formula; symmetry; case; theory; result
CoPt3Ni2; C2/m; -; SevenNet-l3i5 (machine-learned potential); mean atomic volume 13.6 A^3/atom
VMoN2; P4/mmm; under 3 GPa; PBEsol; "lattice constant a 2.966 Å; lattice constant c 4.176 Å; density 7.909 g/cc; mean nearest-neighbour distance 2.088 Å; shortest Mo–neighbor distance in the first coordination shell 2.088 Å; longest center-to-vertex distance in the Mo coordination polyhedron 2.097 Å"